CdHg3O4 in No. 6, +2% biaxial strain parallel to (010); HSE06+D3(BJ); lowest optical phonon at the zone centre (negative if imaginary) 40.70 cm⁻¹